At the DD-PBE0 on HSE06 geometries level, In incorporated on the Hf sublattice adjacent to Ta incorporated on the Hf sublattice in monoclinic HfO2 (charge +1, spin 1/2, about C1 symmetry, nucleus: Ta with 7 O at 1.93 to 2.25 Å, part of the defect, 3.71 Å from the atom with the most spin) (remark: transition-metal guests' couplings missed their lab check; the isotropic part lacks core polarization) shows a tantalum-181 axial hyperfine constant (A∥ − a)/2 of 0.31 MHz.